Calculated properties

Formula, Space group, Functional, Remark, Energy per atom referenced to the P41212 structure [meV atom⁻¹]
fluorite-type O2Si, -, DFT (PBE), -, 1222
GeO2, I41/amd, AM05, doubtful: it includes the strain energy of another functional's geometry, 17.81